formula  space group  method  result  lab value
elpasolite Rb$_{2}$KFeF$_{6}$  -  HSE06  spin-alignment-induced bandgap narrowing in HSE06 0.12 eV; HSE06 band gap in the ferromagnetic state 5.30 eV  -
MgI2O8  P2  r²SCAN  net spin moment 0.0 Bohr magnetons per atom  -
FeTiO$_{3}$(OH)  Pc  r²SCAN+U  net spin moment 0.0 Bohr magnetons per atom  -
ThCl$_{2}$F$_{2}$  Immm  r²SCAN+rVV10  D$_{calc}$ 5.26 g/cc; ΔE vs. competing phases 11 meV per atom; cohesive energy per atom 5.66 eV/atom  -
NbFe$_{6}$Al$_{6}$  Immm  r²SCAN  ΔH$_{f}$ -0.3 eV/atom  -
half-Heusler ThRhSb  -  r²SCAN  ΔH$_{f}$ -1.2 eV/atom  -
LiFeS2  Cm  r²SCAN  average volume per atom 20 A^3/atom  -
ScHf$_{9}$Ir$_{3}$Si  P6$_{3}$/mmc  r²SCAN  theoretical electronic band gap 0.0 eV  -
TiTaC2  R-3m  r²SCAN  bulk modulus K 298 GPa  -
rhombohedral Al$_{4}$C$_{3}$  -  PBE  shear modulus 112.2 GPa; Young's modulus E 273 GPa  -
NaCrF4  Fdd2  r²SCAN+U  net spin moment 0.0 Bohr magnetons per atom  -
VCoSbAs  P3m1  r²SCAN  net spin moment 0.0 Bohr magnetons per atom  -
zircon-type NbBO$_{4}$  -  PBE  D$_{calc}$ 5.12 g/cc; ΔE vs. competing phases -4 meV per atom; cohesive energy per atom 6.84 eV/atom  density = 5.27 g/cm³ (zircon type, X-ray density)
Ca$_{8}$NiP  R3m  r²SCAN  ΔH$_{f}$ -0.3 eV/atom  -
ZrCu$_{2}$Be$_{3}$  P6/mmm  r²SCAN  D$_{calc}$ 5.81 g/cc; ΔE vs. competing phases -9 meV per atom; cohesive energy per atom 4.40 eV/atom; DOS at the Fermi level 0.30 per eV per atom  -
Ta$_{2}$MoOs  Fm$\bar{3}$m  phonons alone in PBEsol, at 300 K  electron MFP at 300 K 28.6 nm  -